compound, space group, method, remark, bulk modulus [GPa]
TiCoAgAl, P4mm, EAM (force field), doubtful: it relaxed to a cell whose proportions differ from the given one's by over 8%, 108
RbLiSnF6, P312, SevenNet-l3i5 (machine-learned potential), -, 26
SrIn2N2, P6_3/mmc, DFT (PBEsol), -, 98
W2S3Te, C2/m, PET-OMAD-S+D3(BJ) (machine-learned potential), -, 75